Simulation summary

Sr₂Cr₃As₂O₂ (I4̄m2), -2% equibiaxial strain in (001); r2SCAN meta-GGA; magnetic moment per atom 0.37 μB per atom
BaIr (R3̄m), P = 4 GPa; r²SCAN+SOC (remark: doubtful); magnetic moment per atom 0.00 μB per atom